Calculated properties

formula, system, method, remark, result
"unsaturated bond on a Si atom bonded to three other Si atoms, close to the interface of HfO₂ on Si(001)", "0.6 Å into the Si from interface 1, the upper (001) face of Si against HfO2, total charge 0, reaction: among the atoms of Si• + HF, a step that breaks Si-Si, Hf-F and O-H and forms Si-F, Si-H and O-Hf", r2SCAN, "one path at one site in one model; a more direct path may be much lower; an end point may not be fully relaxed; more than one step, with one saddle converged; not checked against measurements", forward barrier 1.40 eV
near-interface Si dangling bond with three N back-bonds at Si₃N₄ on both polar faces of GaN, "5.1 Å into the amorphous Si3N4 from interface 2, the N face, (000-1), of GaN against Si3N4, total charge 0, reaction: Si-H + H′2 → Si-H′ + HH′", HSE06, one path at one site in one model; a route with other bond changes is lower; not checked against measurements, forward barrier 2.69 eV; reverse barrier 2.69 eV
O vacancy in the vicinity of the a-InGaZnO₄/a-SiO₂ interface, "2.2 Å into the amorphous InGaZnO4 from interface 1, total charge 0, reaction: the O vacancy + H2 → 2 H on its cations", HSE06, one path at one site in one model; may include a change elsewhere in the stack; not checked against measurements, forward barrier 0.71 eV; reverse barrier 0.76 eV; reaction energy (final less initial state) -0.06 eV
regular Hf-O bond near the interface of orthorhombic Hf0.5Zr0.5O2(100) on amorphous SiO2, "0.2 Å into the orthorhombic Hf0.5Zr0.5O2 from interface 1, total charge 0, reaction: Hf-O + H2 → Hf-H + H-O", r2SCAN, one path at one site in one model; not checked against measurements, forward barrier 2.43 eV; reverse barrier 1.93 eV; reaction energy (final less initial state) 0.50 eV
a Si dangling bond (backed by two Si and one O) near the interface of SiO2 on Si(001), "1.2 Å into the Si from interface 1, total charge 0, reaction: Si-H → bare Si + H in a nearby bond", RPBE, one path at one site in one model; the same calculation in HSE06 missed its lab check, forward barrier 2.68 eV; reverse barrier 0.45 eV; reaction energy (final less initial state) 2.23 eV
regular Hf-O bond near the interface of monoclinic HfO2(001) on amorphous SiO2, "0.3 Å into the monoclinic HfO2 from interface 1, total charge 0, reaction: Hf-O + HF → Hf-F + H-O", HISS, one path at one site in one model; the bonds that change differ from those named; not checked against measurements, forward barrier 0.34 eV; reverse barrier 0.48 eV; reaction energy (final less initial state) -0.14 eV
an O vacancy near the interface of La-doped HfO2/SiO2 on Si(001), "1.8 Å into the amorphous HfO2 from interface 2, the first interface of SiO2 with HfO2, total charge +1, reaction: H in the O vacancy → the vacancy + H on a nearby anion", HSE06, one path at one site in one model; not checked against measurements, forward barrier 3.14 eV
"unsaturated bond on a Si atom bonded to three other Si atoms, close to the interface of Al₂O₃ on Si(001)", "0.5 Å into the Si from interface 2, the lower (001) face of Si against Al2O3, total charge 0, reaction: Si• + H2O → Si-OH + H", HISS, "one path at one site in one model; the released atom ends up bonded, not free; an end point may not be fully relaxed; the path dips below its start; not checked against measurements", forward barrier 1.01 eV
a regular Hf-O bond near the interface of amorphous HfO2 on amorphous InGaZn4O7, "1.7 Å into the amorphous HfO2 from interface 2, total charge 0, reaction: Hf-O + H2 → Hf-H + H-O", r2SCAN, one path at one site in one model; not checked against measurements, forward barrier 0.30 eV; reverse barrier 0.57 eV; reaction energy (final less initial state) -0.27 eV
an N dangling bond (backed by two Si) near the interface of Si3N4 on the polar faces of Al0.25Ga0.75N, "2.7 Å into the amorphous Si3N4 from interface 1, the metal face, (0001), of Al0.25Ga0.75N against Si3N4, total charge 0, reaction: N• + H2 → N-H + H", LC-ωPBE, "one path at one site in one model; the dangling bond's spin starts on another atom; the released atom ends up bonded, not free; more than one step, with one saddle converged; not checked against measurements", forward barrier 0.31 eV; reverse barrier 2.09 eV
C3≡Si• dangling bond near the SiO₂/4H-SiC(112̄0) interface, "0.8 Å into the 4H-SiC from interface 2, total charge 0, reaction: Si• + H2 → Si-H + H", HISS, one path at one site in one model; the H2 is bound to the site; the same calculation in HSE06 missed its lab check, forward barrier 0.11 eV; reverse barrier 0.10 eV; reaction energy (final less initial state) 0.01 eV
O vacancy in the vicinity of the a-SiO₂/a-ZrO₂ interface, "5.4 Å into the amorphous SiO2 from interface 1, total charge 0, reaction: Si-Si + H2 → Si-H + H-Si", r2SCAN, one path at one site in one model; may include a change elsewhere in the stack; not checked against measurements, forward barrier 2.36 eV; reverse barrier 2.27 eV; reaction energy (final less initial state) 0.10 eV
N DB with three Al back bonds near the Al₂O₃/(0001) Al₀.₂₅Ga₀.₇₅N interface, "1.1 Å into the Al0.25Ga0.75N from interface 2, the N face, (000-1), of Al0.25Ga0.75N against Al2O3, total charge +1, reaction: among the atoms of N-H + H on an anion, a step that breaks N-H, Al-O and O-H and forms N-H and O-H", HISS, one path at one site in one model; a more direct path may be much lower; not checked against measurements, forward barrier 2.07 eV; reverse barrier 1.18 eV
a Si dangling bond (backed by two N and one O) near the interface of Si4O5N2 on Si(001), "1.9 Å into the amorphous Si4O5N2 from interface 1, total charge 0, reaction: Si-H + HF → Si-F + H2", HISS, one path at one site in one model; not checked against measurements, forward barrier 1.86 eV; reverse barrier 2.84 eV; reaction energy (final less initial state) -0.99 eV
normal O site near the interface of an amorphous Al₂O₃ film on amorphous InGaZnO₄, "2.0 Å into the amorphous Al2O3 from interface 1, total charge +1, reaction: O-H → H on another O, sought towards the channel's middle", r2SCAN, one path at one site in one model; not checked against measurements, forward barrier 0.09 eV; reverse barrier 0.40 eV; reaction energy (final less initial state) -0.30 eV
O vacancy in the vicinity of the a-InGa₃Zn₂O₈/a-Al₂O₃ interface, "4.9 Å into the amorphous InGa3Zn2O8 from interface 1, total charge 0, reaction: the O vacancy + H2 → 2 H on its cations", HSE06, one path at one site in one model; not checked against measurements, forward barrier 0.89 eV; reverse barrier 1.11 eV; reaction energy (final less initial state) -0.22 eV
Si3≡C• dangling bond near the Al₂O₃/4H-SiC(0001) interface, "0.9 Å into the 4H-SiC from interface 2, the C face, (000-1), of 4H-SiC against Al2O3, total charge 0, reaction: C• + H2 → C-H + H", HISS, "one path at one site in one model; the released atom ends up bonded, not free; the same calculation in HSE06 missed its lab check", forward barrier 0.10 eV
"silicon dangling bond with two N neighbors and one O neighbor, near the interface between Si(001) and Si₂N₂O", "3.4 Å into the amorphous Si2N2O from interface 2, total charge 0, reaction: Si-H + HF → Si-F + H2", RPBE, one path at one site in one model; the reactants have a lower arrangement; not checked against measurements, forward barrier 1.39 eV; reaction energy (final less initial state) -0.63 eV
a regular As-As bond near the interface of Al2O3 on As-terminated In0.5Ga0.5As(001), "1.2 Å into the In0.5Ga0.5As from interface 1, the upper As-terminated (001) face of In0.5Ga0.5As against Al2O3, total charge 0, reaction: among the atoms of As-As + H2O, a step that breaks As-Al and O-H and forms As-H", r2SCAN+rVV10, one path at one site in one model; a more direct path may be much lower; not checked against measurements, forward barrier 0.44 eV; reverse barrier 1.00 eV
O vacancy in the vicinity of the a-In₃GaZn₂O₈/a-HfO₂ interface, "1.4 Å into the amorphous HfO2 from interface 2, total charge 0, reaction: the O vacancy + H2 → 2 H on its cations", HISS, one path at one site in one model; not checked against measurements, forward barrier 0.23 eV; reverse barrier 1.47 eV; reaction energy (final less initial state) -1.23 eV
O vacancy in the vicinity of the a-Al₂O₃/a-HfO₂ interface, "0.1 Å into the amorphous Al2O3 from interface 1, total charge +2, reaction: H in the O vacancy + H on a nearby anion → the vacancy + H2", HSE06, one path at one site in one model; not checked against measurements, forward barrier 0.73 eV; reverse barrier 1.04 eV; reaction energy (final less initial state) -0.32 eV
"SiO₂ on strained Si₀.₇₅Ge₀.₂₅(001), lattice-matched in-plane to Si", "Si dangling bond (backed by two Si and one Ge, a model of the Pb1 centre) near the interface, 1.0 Å into the Si0.75Ge0.25 from interface 1, total charge 0, reaction: Si• + HCl → Si-Cl + H", r2SCAN, one path at one site in one model; a route with other bond changes is lower; not checked against measurements, forward barrier 1.61 eV; reverse barrier 0.28 eV
regular Zn–O bond near the interface between amorphous InGaZn₄O₇ and amorphous Al₂O₃ on top of it, "0.1 Å into the amorphous InGaZn4O7 from interface 2, total charge 0, reaction: Zn-O + H2O → Zn-OH + H-O", r2SCAN, "one path at one site in one model; the bonds that change differ from those named; an end point may not be fully relaxed; more than one step, with one saddle converged; not checked against measurements", forward barrier 1.27 eV
regular homopolar Ge-Ge bond near the GeO₂/Ge(001) interface, "1.1 Å into the Ge from interface 1, total charge +1, reaction: Ge-H-Ge → Ge-Ge + H on a nearby anion", HISS, "one path at one site in one model; more than one step, with one saddle converged; not checked against measurements", forward barrier 1.29 eV
O vacancy in the vicinity of the a-InGa₃Zn₂O₈/a-HfO₂ interface, "2.0 Å into the amorphous HfO2 from interface 2, total charge +2, reaction: H in the O vacancy + H on a nearby anion → the vacancy + H2", HSE06, one path at one site in one model; the reactants have a lower arrangement; not checked against measurements, forward barrier 0.97 eV; reaction energy (final less initial state) 0.88 eV
a regular O atom near the interface of amorphous HfO2 on amorphous In2O3, "3.2 Å into the amorphous HfO2 from interface 1, total charge +1, reaction: O-H → H on another O, sought towards the channel's middle", HISS, one path at one site in one model; not checked against measurements, forward barrier 0.53 eV; reverse barrier 0.94 eV; reaction energy (final less initial state) -0.41 eV
oxygen vacancy near the Al₂O₃/GaN(0001) interface, "1.1 Å into the amorphous Al2O3 from interface 1, the Ga face, (0001), of GaN against Al2O3, total charge 0, reaction: the O vacancy + H2 → 2 H on its cations", r2SCAN+rVV10, one path at one site in one model; not checked against measurements, forward barrier 0.41 eV; reverse barrier 1.77 eV; reaction energy (final less initial state) -1.36 eV